Compound, Case, Functional, Remark, Result
amorphous Ga2O3, "Ga atom (bonded to 4 O; 3.86 Å from the defect) at interstitial H (charge -1; as H on metal; nearest metals Ga at 1.5 Å, Ga at 2.3 Å, Ga at 3.0 Å, Ga at 3.4 Å and Ga at 3.5 Å)", HSE06 on r²SCAN geometries, such values missed their lab check; a learned potential made the glass; usually not the lowest form at this charge; includes a lasting rearrangement of the glass, ⁷¹Ga quadrupolar coupling constant C_Q -13.5 MHz
"amorphous mixed oxide of indium, gallium and zinc in the atomic proportions 1:3:2", "Ga atom (bonded to 4 O; 3.80 Å from the defect) at an O vacancy holding one H (charge +1; as H on metal; the missing O was bonded to 1 In and 2 Ga; nearest metals Ga at 1.9 Å, Ga at 1.9 Å, In at 2.7 Å, Zn at 3.4 Å and In at 3.5 Å)", LAK on r²SCAN geometries, such values missed their lab check; a learned potential made the glass, ⁷¹Ga quadrupolar coupling constant C_Q -14.0 MHz
low-density non-crystalline InGaZnO4 (mass density 5.24 g/cm³), "Ga atom (bonded to 4 O at 1.79 to 1.91 Å), defect-free, quenched sample 8", r²SCAN, such values missed their lab check; a learned potential made the glass, ⁷¹Ga quadrupolar coupling constant C_Q -22.0 MHz; EFG asymmetry parameter η 0.53
"amorphous mixed oxide of indium, gallium and zinc in the atomic proportions 1:3:6", "Ga atom (bonded to 5 O at 1.82 to 2.09 Å), defect-free, quenched sample 2", r²SCAN with semicore states, such values missed their lab check; a learned potential made the glass, ⁷¹Ga quadrupolar coupling constant C_Q -24.7 MHz